Calculated properties

H-covered GaN(0001), with one Si atom in the nearest like top site that isn't bonded to the site, reaction H* + H* → H2(g) (recombinative desorption) at two neighbouring top atoms (Ga-H and Ga-H), H on three top atoms in four, 1.05 nm² cell by ωB97M-V//r²SCAN+rVV10 (remark: r2SCAN+rVV10 missed its lab check on barriers) → reaction barrier 2.29 eV, Ea,rev (from adsorbed products) 0.19 eV
amorphous multicomponent oxide with In, Ga and Zn cations in a mole ratio of 5:1:3, Zn atom (bonded to 5 O; to 4 O without the defect; 2.63 Å from the defect) at interstitial H (charge -1; as a hydroxyl; nearest metals Zn at 2.5 Å, Zn at 2.6 Å, Zn at 2.6 Å, In at 2.9 Å and In at 2.9 Å) by HSE06 on r²SCAN geometries (remark: such values missed their lab check; a learned potential made the glass; metals trap two of the electrons, and in HSE06 such forms are almost never as stable as charge +1; includes a lasting rearrangement of the glass; the sign means little, as η is near 1) → ⁶⁷Zn NMR quadrupolar coupling parameter C_Q -8.1 MHz
alpha-Ga2O3 (R-3c), interstitial Co by r²SCAN with HSE06 band edges (remark: a lower state may be missing; less sure for a partly filled d or f shell; an unsure finite-size correction; the host's gap may be too narrow) → (+3/+2) level relative to the valence band maximum 2.66 eV, (+3/+2) level's depth below the conduction band minimum 1.98 eV
reaction Ru(dmbd)(CO)3* → Ru(CH3C(CH2)C(CH2)CH2)(CO)3* + H* on Ru(10-15), dmbd: 2,3-dimethylbutadiene by r²SCAN+rVV10//rev-vdW-DF2 (remark: the same calculation in rev-vdW-DF2 missed its lab check; it probably has a faster way to split; only an estimate, as no saddle converged) → Ea from the adsorbed reactant 0.49 eV, apparent activation energy relative to the gas-phase reactant -4.28 eV
single F atom adsorbed on bare Si(100) in the p(2×2) asymmetric-dimer reconstruction by GGA-PBEsol (remark: the same calculation in r2SCAN+rVV10 missed its lab check on barriers) → lowest hopping diffusion barrier 1.380 eV
single gas-phase pair of neutral O and Na atoms, lowest electronic state found, head-on collision, by centre-of-mass energy by scalar-relativistic MP2 (remark: not checked against measurements) → closest-approach distance at 3000 eV 0.1641 Å
anatase TiO2, (101) film at -0.5% biaxial strain, space group C2/m, the ideal anatase cell's axes by LDA (remark: the same calculation in PBEsol on the r2SCAN+rVV10 structure missed its lab check) → ε∞ along a 6.85, high-frequency dielectric constant along b 6.95, clamped-ion dielectric constant in the c direction 6.27
bare NiAl(110), surface Al atom (bonded to 6 Ni and 4 Al, and to O of the adsorbate; 0.1 Å above the adsorbate-free surface's top heavy atom; one of 2 alike) beside reacted CO2 (split into O (on Al and Ni) and CO (on Ni)), coverage 1.08 per nm² by RPBE ΔSCF on r²SCAN+rVV10 geometries (remark: its lab check passed, but had no case like this; other products may be lower) → ΔBE(Al 2p3/2) vs. the substrate peak 0.39 eV
gas-phase reaction Sn(NH2)2 → Sn(NH2) + NH2 by r²SCAN-D4//PBE0-D3(BJ) (remark: not checked against measurements) → bond dissociation enthalpy at 298 K 303.2 kJ/mol
amorphous multicomponent oxide with In, Ga and Zn cations in a mole ratio of 4:2:3, Ga atom (bonded to 5 O; 3.43 Å from the defect) at an O vacancy holding one H (charge +1; as H on metal; the missing O was bonded to 3 In and 1 Zn; nearest metals In at 2.1 Å, In at 2.3 Å, Zn at 2.3 Å, In at 2.4 Å and Zn at 3.2 Å) by r²SCAN (remark: not checked against measurements; a learned potential made the glass; without the cell's charged background, about 0.2 eV higher per unit of positive charge; with the core hole its sign may differ) → initial-state Ga 1s core-level binding energy shift relative to the Ga average in the defect-free film 0.45 eV, change in the atom's initial-state Ga 1s binding energy on introducing the defect 0.27 eV
single gas-phase pair of neutral Ca and Br atoms, lowest electronic state found, relative to the separate atoms by scalar-relativistic MP2 (remark: not checked against measurements; less sure, as one determinant describes the pair poorly) → pair potential V(r) at r = 1.2 Å 59.12 eV
O vacancy with added H near the interface of orthorhombic Hf0.5Zr0.5O2(100) on amorphous SiO2, 0.3 Å into the orthorhombic Hf0.5Zr0.5O2 from interface 1 by HISS (remark: one site in one model; not checked against measurements) → energy released on binding a free H atom, with the defect in charge state +1 both before and after 3.69 eV, energy released on binding a free H atom, with the defect in charge state 0 both before and after 1.87 eV
a-Al2O3 with a surface OH coverage of 7.2 per nm², reaction [C6H13S]* + MoO2Cl2 → Cl* + [C6H13S]MoO2Cl at a full inhibitor layer of hexanethiol (bound by HexSH + OH* → C6H13S* + H2O; 4.5 per nm²), less one molecule per cell,, 1.11 nm² cell by HSE06-D3(BJ)//r²SCAN+rVV10 (remark: not checked against measurements; one patch of a glass that a learned potential made; the separated products may be too high; the slab has a lower form) → energy of the separated products relative to the separated reactants 0.41 eV
magnesium- and hafnium-codoped wurtzite GaN, with 4.17% and 4.17% of cation sites occupied, respectively, stress-free, one quasi-random Ga44Mg2Hf2N48 cell by GGA-PBEsol (remark: not checked against measurements) → a-axis lattice constant 3.206 Å, unit-cell edge c 5.199 Å
ring-opening reaction of cyclo[C(CHC)CHCHCHCH]* to adsorbed CHCHCHC(CH)CHC over Rh(111) by harmonic transition-state theory on r²SCAN+rVV10//rev-vdW-DF2 (remark: the same calculation in rev-vdW-DF2 missed its lab check on barriers; the slab's lower magnetic state isn't used) → log10 k_fwd (s⁻¹) at 200 °C 0.7, log10 k_fwd (s⁻¹) at 300 °C 2.8, log10 k_fwd (s⁻¹) at 400 °C 4.3, common logarithm of the rate constant of the back reaction in s⁻¹ at 300 °C 7.0
reduced-density amorphous InGaZnO4 (ρ = 5.53 g cm⁻³), Zn atom (with a share of the trapped electrons; neighbours O at 1.88 and 2.10 Å; nearest metal Ga at 2.50 Å; 1.52 Å from the defect) at an O vacancy (charge 0; the missing O was bonded to 2 In, 1 Ga and 1 Zn; nearest metals Zn at 1.5 Å, Ga at 1.6 Å, In at 2.3 Å, In at 2.6 Å and Zn at 3.8 Å) by r²SCAN (remark: not checked against measurements; a learned potential made the glass; with the core hole its sign may differ) → initial-state Zn 1s core-level binding energy shift relative to the Zn average in the defect-free film 1.26 eV, change in the atom's initial-state Zn 1s binding energy on introducing the defect 0.21 eV